First-principles data

| Compound | Space group | System | Functional | Energy of substitution [eV] |
|---|---|---|---|---|
| triclinic In5Al3P4As4 | P1 | substitutional Cd on the In site (site 2 of 5), 1 in 10 | DFT-PBEsol | 0.7 |